osmium (Os) (P63/mmc), H(i) diffusion, at the highest saddle for diffusion along [001], H next to 3 Os by r2SCAN → minimum H-Os distance 1.69 Å, distance from H to the nearest ideal Os lattice site 1.58 Å, H hop length 2.16 Å